With r2SCAN+rVV10, we obtain for the etch step (*NH)Si(CH3)3 + HF(g) + H2O(g) → *NH2 + H2O(g) + SiF(CH3)3(g) (HF breaking the last Si-N back bond, with H2O as the proton's relay) on hydroxylated (101) face of α-cristobalite (SiO$_{2}$) bearing 4.9 Q³ silanols per nm² (simulation cell of 1.63 nm²) a bond length d_N–H in the product for the bond formed in the reaction of 1.01 Å.